With r2SCAN meta-GGA, we obtain for Te substituting for Al in 2H-copper aluminum oxide (P63/mmc) (1 out of 8) an a-axis length of 2.963 angstrom, a length of lattice vector c of 11.27 angstrom, a ⟨dNN⟩ (dopant site, 6-fold coordination) of 2.178 angstrom and a ΔV/V (per-atom volumes) of 8.168 %.
With HSE06 hybrid DFT, we obtain for SnPb2Mg2S5 (R3m) an a-axis length of 3.966 angstrom and a length of lattice vector c of 49.65 angstrom.